DFT results

[r²SCAN] Mn dissolved interstitially in amorphous silicon nitride SiN:H with 20% H, charge +3, mean over cells' lowest sites (remark: this method missed its lab check; the glass is a bond-switching model; the guest binds to a flaw of the glass in some cells): distance from Mn to its nearest neighbor = 1.86 angstrom